Calculated properties

Zr₄BN in Imma, compare: mixture by BEEF-vdW against the same mixture relaxed again → ΔE vs. competing-phase mixture (BEEF-vdW) 61 meV/atom
Zn3Mo2O9 in P21/m by derived from a search for surface states (r²SCAN) (remark: may differ on a face or cut of like energy) → surface-to-bulk band gap ratio (semilocal DFT) 94 %
YNbO₈Te₂ in Cmce by DFT (r2SCAN) → calculated density 5.60 g/cm3, formation energy with respect to competing phases -15 meV/atom, cohesive energy E_c 5.43 eV per atom
ZnGeAsP in I2₁2₁2₁ by DFT (r2SCAN) → rigidity modulus 49 GPa, Young's modulus 122 GPa